DFT results

| compound | symmetry | system | theory | result |
|---|---|---|---|---|
| TlCu2S2 | I4/mmm, No. 139 | - | r2SCAN, for the best-conducting or the mean polarisation | ħω_p of the lowest plasmon (most conductive polarisation or polarisation average) 1.34 eV |
| Nb4Tc3Pd | Im-3m, No. 229 | - | r2SCAN+rVV10, for the best-conducting or the mean polarisation | ħω_p of the lowest plasmon (most conductive polarisation or polarisation average) 10.43 eV |
| CaZnP2 | P4/mmm, No. 123 | - | r2SCAN, for the best-conducting or the mean polarisation | ħω_p of the lowest plasmon (most conductive polarisation or polarisation average) 15.70 eV |
| rock-salt YTe | Fm-3m | - | r2SCAN+rVV10, for the best-conducting or the mean polarisation | ħω_p of the lowest plasmon (most conductive polarisation or polarisation average) 16.10 eV |
| Ca2GeAsN2 | P4mm, No. 99 | wavelength: 633, thickness: 20 | r2SCAN, for the best-conducting or the mean polarisation | ħω_p of the lowest plasmon (most conductive polarisation or polarisation average) 12.38 eV; photon energy at which the interband ε2 reaches 1 for the best-conducting or the mean polarization 0.67 eV |
| Sr5Au4Te3 | P-3m1, No. 164 | - | r2SCAN+rVV10, for the best-conducting or the mean polarisation | ħω_p of the lowest plasmon (most conductive polarisation or polarisation average) 9.95 eV |
| YBiTe | P4/nmm, No. 129 | - | r2SCAN, for the best-conducting or the mean polarisation | ħω_p of the lowest plasmon (most conductive polarisation or polarisation average) 15.94 eV |
| BaMg3In2 | P6/mmm, No. 191 | - | r2SCAN, for the best-conducting or the mean polarisation | ħω_p of the lowest plasmon (most conductive polarisation or polarisation average) 10.01 eV |
| BaHf2S4 | P2/m | - | r2SCAN, for the best-conducting or the mean polarisation | ħω_p of the lowest plasmon (most conductive polarisation or polarisation average) 1.82 eV |
| BaAu2Bi2 | P4/nmm, No. 129 | - | r2SCAN+rVV10, for the best-conducting or the mean polarisation | ħω_p of the lowest plasmon (most conductive polarisation or polarisation average) 10.59 eV |
| MgIn2Te3 | I4/mmm, No. 139 | - | r2SCAN+rVV10, for the best-conducting or the mean polarisation | ħω_p of the lowest plasmon (most conductive polarisation or polarisation average) 1.59 eV |
| MgNiAs | Pnma, No. 62 | - | r2SCAN, for the best-conducting or the mean polarisation | ħω_p of the lowest plasmon (most conductive polarisation or polarisation average) 17.60 eV |